Computed values

* Sr2Zn3InGa4 (P-4m2): DFT-r2SCAN (remark: metallic, and in good metals electrons carry most of the heat) bulk-to-shear modulus ratio 1.54, longitudinal speed of sound 4.22 km/s, shear wave velocity 2.49 km/s, Debye sound velocity vD 2.76 km/s, T_Debye 297 K, κ_min 0.67 W/mK
* Sc2Co2Zn (Immm): DFT-r2SCAN (remark: metallic, and in good metals electrons carry most of the heat) bulk-to-shear modulus ratio 2.60, longitudinal speed of sound 5.35 km/s, shear wave velocity 2.70 km/s, Debye sound velocity vD 3.03 km/s, T_Debye 361 K, κ_min 0.96 W/mK
* BaMn4Se8 (R-3m): r2SCAN+rVV10 (remark: metallic, and in good metals electrons carry most of the heat) bulk-to-shear modulus ratio 3.07, longitudinal speed of sound 2.97 km/s, shear wave velocity 1.42 km/s, Debye sound velocity vD 1.59 km/s, T_Debye 158 K, κ_min 0.36 W/mK
* SmCu2Ge2 (I4/mmm): DFT-r2SCAN (remark: metallic, and in good metals electrons carry most of the heat) bulk-to-shear modulus ratio 1.77, longitudinal speed of sound 4.84 km/s, shear wave velocity 2.75 km/s, Debye sound velocity vD 3.06 km/s, T_Debye 353 K, κ_min 0.87 W/mK
* Ta2Ru6B (Fm-3m): DFT-r2SCAN (remark: metallic, and in good metals electrons carry most of the heat) bulk-to-shear modulus ratio 2.03, longitudinal speed of sound 6.15 km/s, shear wave velocity 3.35 km/s, Debye sound velocity vD 3.74 km/s, T_Debye 466 K, κ_min 1.3 W/mK
* Nb5Mo4 (I4/mmm): DFT-r2SCAN (remark: metallic, and in good metals electrons carry most of the heat) bulk-to-shear modulus ratio 2.71, longitudinal speed of sound 5.90 km/s, shear wave velocity 2.93 km/s, Debye sound velocity vD 3.29 km/s, T_Debye 382 K, κ_min 1.0 W/mK
* AlAs (P4_2/mnm): DFT-r2SCAN bulk-to-shear modulus ratio 2.31, longitudinal speed of sound 5.53 km/s, shear wave velocity 2.90 km/s, Debye sound velocity vD 3.24 km/s, T_Debye 335 K, κ_min 0.76 W/mK [expt.: AlAs (F-43m): longitudinal speed of sound 5.7 km/s (approximate, derived from GaAs/AlAs superlattice line frequencies with elastic model, along growth axis, Raman folded acoustic phonons); AlAs (cubic, F-43m): Debye temperature 417 K (300 K)]
* LiEu3O4 (Pnma): DFT-r2SCAN bulk-to-shear modulus ratio 1.74, longitudinal speed of sound 4.78 km/s, shear wave velocity 2.72 km/s, Debye sound velocity vD 3.03 km/s, T_Debye 372 K, κ_min 0.97 W/mK